{"compound": "bilayer of ZrSSe (S-Zr-Se from the bottom) on SnS₂ in AbC BaC stacking", "system": "anion positions in capital letters, lowest plane first, strained to remove the lattice mismatch", "method": "optB86b-vdW", "remark": "not checked against measurements; sensitive to the choice of valence shells", "energy measured from that of the AbC AcB stacking sequence [meV per unit cell]": -15.19, "d_int (distance between the layers' facing atomic planes) [angstrom]": 2.937}
{"compound": "antiparallel bilayer of CdI2-type PbBr2 midway between AbC AcB and AbC BaC stacking", "system": "site letters run upward through the stack, cations lowercase and anions uppercase", "method": "r2SCAN+rVV10", "remark": "not checked against measurements", "energy measured from that of the AbC AcB stacking sequence [meV per unit cell]": 20.46, "d_int (distance between the layers' facing atomic planes) [angstrom]": 3.160}
{"compound": "CdCl₂ layer stacked antiparallel on SnSe₂ in the stacking midway between AbC AcB and AbC BaC", "system": "anion positions in capital letters, lowest plane first, strained to remove the lattice mismatch", "method": "optB86b-vdW", "remark": "not checked against measurements; sensitive to the choice of valence shells", "energy measured from that of the AbC AcB stacking sequence [meV per unit cell]": 14.02, "d_int (distance between the layers' facing atomic planes) [angstrom]": 3.193}
{"compound": "bilayer of PtSSe (S-Pt-Se from the bottom) midway between AbC AcB and AbC BaC stacking", "system": "site letters run upward through the stack, cations lowercase and anions uppercase", "method": "HSE06-D3(BJ) on r2SCAN+rVV10 geometries", "remark": "not checked against measurements; sensitive to the layer spacing, which this method didn't relax", "energy measured from that of the AbC AcB stacking sequence [meV per unit cell]": 33.94}